Simulation summary

sodium aluminum fluoride Na6AlF12 [R-3] by r2SCAN -> principal EFG component Vzz at the Na site 0.81 ×10²¹ V/m², Na quadrupolar asymmetry parameter ηQ 0.25, size of the Na NMR quadrupolar coupling CQ 2.04 MHz, highest zero-field quadrupole resonance frequency of the Na nuclei 1.03 MHz, principal EFG component Vzz at the Al site 0.50 ×10²¹ V/m², Al quadrupolar asymmetry parameter ηQ 0.00
Y4BCl6 [Pbam] by r2SCAN+rVV10 -> principal EFG component Vzz at the B site 0.13 ×10²¹ V/m², B quadrupolar asymmetry parameter ηQ 0.79, size of the B NMR quadrupolar coupling CQ 0.131 MHz, highest zero-field quadrupole resonance frequency of the B nuclei 0.072 MHz
Ba3Ga2Al4 intermetallic [C2/m] by r2SCAN -> principal EFG component Vzz at the Ga site -1.83 ×10²¹ V/m², Ga quadrupolar asymmetry parameter ηQ 0.89, size of the Ga NMR quadrupolar coupling CQ 7.55 MHz, highest zero-field quadrupole resonance frequency of the Ga nuclei 4.25 MHz
Ca2Ni17 intermetallic [R-3m] by r2SCAN -> principal EFG component Vzz at the Ca site 1.11 ×10²¹ V/m², Ca quadrupolar asymmetry parameter ηQ 0.00, size of the Ca NMR quadrupolar coupling CQ 1.10 MHz, highest zero-field quadrupole resonance frequency of the Ca nuclei 0.235 MHz
MgRuF6 [R-3] by r2SCAN -> principal EFG component Vzz at the Mg site -0.53 ×10²¹ V/m², Mg quadrupolar asymmetry parameter ηQ 0.28, size of the Mg NMR quadrupolar coupling CQ 2.54 MHz, highest zero-field quadrupole resonance frequency of the Mg nuclei 0.750 MHz, principal EFG component Vzz at the Ru site 25.1 ×10²¹ V/m², Ru quadrupolar asymmetry parameter ηQ 0.04
GaKH3BP2O10 [C2/c] by r2SCAN -> principal EFG component Vzz at the P site 3.11 ×10²¹ V/m², P quadrupolar asymmetry parameter ηQ 0.37
Rb2Ag2ZrSe3S [P1] by r2SCAN+rVV10 -> principal EFG component Vzz at the Zr site -1.26 ×10²¹ V/m², Zr quadrupolar asymmetry parameter ηQ 0.09, size of the Zr NMR quadrupolar coupling CQ 5.37 MHz, highest zero-field quadrupole resonance frequency of the Zr nuclei 1.61 MHz, principal EFG component Vzz at the S site 5.52 ×10²¹ V/m², S quadrupolar asymmetry parameter ηQ 0.69
silver indium sulfide Ag2InS3 [Fdd2] by r2SCAN -> principal EFG component Vzz at the In site -2.92 ×10²¹ V/m², In quadrupolar asymmetry parameter ηQ 0.58, size of the In NMR quadrupolar coupling CQ 54.4 MHz, highest zero-field quadrupole resonance frequency of the In nuclei 8.81 MHz
Mg2Ag3Sn2 intermetallic [Immm] by r2SCAN -> principal EFG component Vzz at the Mg site 0.40 ×10²¹ V/m², Mg quadrupolar asymmetry parameter ηQ 0.01, size of the Mg NMR quadrupolar coupling CQ 1.93 MHz, highest zero-field quadrupole resonance frequency of the Mg nuclei 0.579 MHz, principal EFG component Vzz at the Sn site 8.99 ×10²¹ V/m², Sn quadrupolar asymmetry parameter ηQ 0.37
MoTeO6 [R-3] by r2SCAN -> principal EFG component Vzz at the O site 11.5 ×10²¹ V/m², O quadrupolar asymmetry parameter ηQ 0.05, size of the O NMR quadrupolar coupling CQ 7.15 MHz, highest zero-field quadrupole resonance frequency of the O nuclei 2.14 MHz
CeGa2Al2 intermetallic [I4/mmm] by r2SCAN -> principal EFG component Vzz at the Ga site 3.11 ×10²¹ V/m², Ga quadrupolar asymmetry parameter ηQ 0.15, size of the Ga NMR quadrupolar coupling CQ 12.9 MHz, highest zero-field quadrupole resonance frequency of the Ga nuclei 6.46 MHz, principal EFG component Vzz at the Al site -1.23 ×10²¹ V/m², Al quadrupolar asymmetry parameter ηQ 0.02
cesium potassium neptunium oxide Cs2KNp3O12 [R-3m] by r2SCAN -> principal EFG component Vzz at the Cs site -1.60 ×10²¹ V/m², Cs quadrupolar asymmetry parameter ηQ 0.00, size of the Cs NMR quadrupolar coupling CQ 0.133 MHz, highest zero-field quadrupole resonance frequency of the Cs nuclei 0.028 MHz, principal EFG component Vzz at the K site 1.11 ×10²¹ V/m², K quadrupolar asymmetry parameter ηQ 0.00
cerium yttrium nickel silicide Ce2YNi2Si2 [R-3m] by r2SCAN -> principal EFG component Vzz at the Y site -3.41 ×10²¹ V/m², Y quadrupolar asymmetry parameter ηQ 0.00, principal EFG component Vzz at the Ni site 4.56 ×10²¹ V/m², Ni quadrupolar asymmetry parameter ηQ 0.00, size of the Ni NMR quadrupolar coupling CQ 17.9 MHz, highest zero-field quadrupole resonance frequency of the Ni nuclei 8.93 MHz
VNi14Zn intermetallic [P4/mmm] by r2SCAN -> principal EFG component Vzz at the V site -1.10 ×10²¹ V/m², V quadrupolar asymmetry parameter ηQ 0.00, size of the V NMR quadrupolar coupling CQ 1.39 MHz, highest zero-field quadrupole resonance frequency of the V nuclei 0.297 MHz, principal EFG component Vzz at the Zn site 0.15 ×10²¹ V/m², Zn quadrupolar asymmetry parameter ηQ 0.00
LaNiPtSn2 [P4/nmm] by r2SCAN -> principal EFG component Vzz at the La site 0.71 ×10²¹ V/m², La quadrupolar asymmetry parameter ηQ 0.00, size of the La NMR quadrupolar coupling CQ 3.53 MHz, highest zero-field quadrupole resonance frequency of the La nuclei 0.757 MHz, principal EFG component Vzz at the Ni site -1.42 ×10²¹ V/m², Ni quadrupolar asymmetry parameter ηQ 0.00
La5Ag2Ga2 intermetallic [Cmce] by r2SCAN -> principal EFG component Vzz at the Ag site 6.28 ×10²¹ V/m², Ag quadrupolar asymmetry parameter ηQ 0.55, principal EFG component Vzz at the Ga site -1.38 ×10²¹ V/m², Ga quadrupolar asymmetry parameter ηQ 0.44, size of the Ga NMR quadrupolar coupling CQ 5.69 MHz, highest zero-field quadrupole resonance frequency of the Ga nuclei 2.94 MHz
C12H32S2Si4 [P-1] by r2SCAN+rVV10 -> principal EFG component Vzz at the S site -27.2 ×10²¹ V/m², S quadrupolar asymmetry parameter ηQ 0.67, size of the S NMR quadrupolar coupling CQ 45.7 MHz, highest zero-field quadrupole resonance frequency of the S nuclei 24.5 MHz
rubidium potassium thorium telluride RbK3Th2Te6 [C2/m] by r2SCAN+rVV10 -> principal EFG component Vzz at the Rb site 3.35 ×10²¹ V/m², Rb quadrupolar asymmetry parameter ηQ 0.91, size of the Rb NMR quadrupolar coupling CQ 10.8 MHz, highest zero-field quadrupole resonance frequency of the Rb nuclei 6.12 MHz, principal EFG component Vzz at the Th site -11.0 ×10²¹ V/m², Th quadrupolar asymmetry parameter ηQ 0.75
Tc2Ce2Si2C [C2/m] by r2SCAN -> principal EFG component Vzz at the C site -3.08 ×10²¹ V/m², C quadrupolar asymmetry parameter ηQ 0.39
NH4SnSO4F [P21/c] by r2SCAN+rVV10 -> principal EFG component Vzz at the S site -2.23 ×10²¹ V/m², S quadrupolar asymmetry parameter ηQ 0.44, size of the S NMR quadrupolar coupling CQ 3.75 MHz, highest zero-field quadrupole resonance frequency of the S nuclei 1.93 MHz, principal EFG component Vzz at the F site 8.16 ×10²¹ V/m², F quadrupolar asymmetry parameter ηQ 0.36
calcium bromide chloride (CaBrCl) [P3m1] by r2SCAN+rVV10 -> principal EFG component Vzz at the Ca site 1.12 ×10²¹ V/m², Ca quadrupolar asymmetry parameter ηQ 0.00, size of the Ca NMR quadrupolar coupling CQ 1.11 MHz, highest zero-field quadrupole resonance frequency of the Ca nuclei 0.238 MHz, principal EFG component Vzz at the Br site -1.02 ×10²¹ V/m², Br quadrupolar asymmetry parameter ηQ 0.00
sodium manganese oxide Na4MnO4 [P-1] by r2SCAN+U -> principal EFG component Vzz at the Mn site 5.07 ×10²¹ V/m², Mn quadrupolar asymmetry parameter ηQ 0.95, size of the Mn NMR quadrupolar coupling CQ 40.4 MHz, highest zero-field quadrupole resonance frequency of the Mn nuclei 10.8 MHz
AuAgBaGeS4 [C2] by r2SCAN+rVV10 -> principal EFG component Vzz at the Ag site -16.5 ×10²¹ V/m², Ag quadrupolar asymmetry parameter ηQ 0.14, principal EFG component Vzz at the Ba site 6.78 ×10²¹ V/m², Ba quadrupolar asymmetry parameter ηQ 0.38, size of the Ba NMR quadrupolar coupling CQ 38.7 MHz, highest zero-field quadrupole resonance frequency of the Ba nuclei 19.8 MHz
yttrium scandium tin carbide Y2Sc2Sn2C [I4/mmm] by r2SCAN -> principal EFG component Vzz at the Sn site -1.38 ×10²¹ V/m², Sn quadrupolar asymmetry parameter ηQ 0.00, principal EFG component Vzz at the C site 0.70 ×10²¹ V/m², C quadrupolar asymmetry parameter ηQ 0.00